[PET-OMAD-S (machine-learned potential)] Ge3SeTe2 in P3m1: atomic volume = 24.7 Å^3/atom
[DFT-r2SCAN] Au2AsPS8 in P-4: electron band mass = 1.29 m_e
[DFT-PBEsol] CrB-type NbB in Cmcm, +1% biaxial strain in the (010) plane: reflectivity at 589 nm = 52.92 %, index of refraction n for 589 nm light = 3.212, absorption index k at 589 nm = 3.090, index of refraction n for 193 nm light = 2.006, absorption index k at 193 nm = 2.479
[DFT-PBEsol] Mn5Co6Ge in Immm, +2% uniaxial strain along [001]: magnetization M = 1.75 μB per atom